[DFT-r2SCAN] PdSb2O6 (P-31m, trigonal): magnetic moment per atom = 0.00 μ_B/atom
[DFT-r2SCAN] NaFe4Sb12 (P1, triclinic) (remark: the magnetic order is undecided): magnetic moment per atom = 0.06 μ_B/atom